Crystal & Case & Method & Remark & Result \\
\hline
non-crystalline InGaZnO$_{4}$ & O atom (neighbours Ga at 1.83 Å (which has 3 O), Zn at 1.91 Å (4 O), Zn at 1.97 Å (4 O); 3.16 Å from the defect) at an O vacancy holding one H (charge 0; as H on metal; the missing O was bonded to 1 Ga and 2 Zn; nearest metals Ga at 1.9 Å, Zn at 1.9 Å, Zn at 2.2 Å, Zn at 3.4 Å and Ga at 3.8 Å) & r²SCAN & a learned potential made the glass; it may ionize in a larger cell; this form is never the stable one in HSE06 & site-projected s spin magnetisation (PAW sphere) 0.009 electrons; p spin population ρ$_{p}$ inside the atom's PAW sphere 0.044 electrons \\
amorphous multicomponent oxide with In, Ga and Zn cations in a mole ratio of 2:3:1 & In atom (neighbours O at 2.06, 2.13, 2.13 and 2.18 Å; nearest metal Ga at 3.11 Å; 2.47 Å from the defect) at an O vacancy holding one H (charge 0; as H on metal; the missing O was bonded to 2 In and 2 Ga; nearest metals Ga at 2.0 Å, Ga at 2.0 Å, In at 2.5 Å, In at 2.5 Å and In at 3.5 Å) & r²SCAN & a learned potential made the glass; this form is never the stable one in HSE06 & site-projected s spin magnetisation (PAW sphere) 0.005 electrons; p spin population ρ$_{p}$ inside the atom's PAW sphere 0.010 electrons; d component of the site-projected spin magnetisation (PAW sphere) 0.008 electrons \\
amorphous Ga-Zn mixed oxide with a molar Ga-to-Zn ratio of 5:1 & Ga atom (neighbours O at 1.85, 1.85, 1.86 and 1.87 Å; nearest metal Ga at 3.06 Å; 4.67 Å from the defect) at an O vacancy with one H 2.3 Å away (charge 0; as H on metal; the missing O was bonded to 3 Ga; the metals nearest to the vacant site are Ga at 1.8 Å, Ga at 2.0 Å, Ga at 2.2 Å, Ga at 3.1 Å and Zn at 3.4 Å) & r²SCAN & a learned potential made the glass; this form is never the stable one in HSE06 & site-projected s spin magnetisation (PAW sphere) 0.003 electrons; p spin population ρ$_{p}$ inside the atom's PAW sphere 0.002 electrons; d component of the site-projected spin magnetisation (PAW sphere) 0.001 electrons \\